Q: What does r2SCAN give for rhombohedral Lu4Mg3O9 (R32, no. 155)?
A: The mean atomic volume is 13.0 Å³/atom.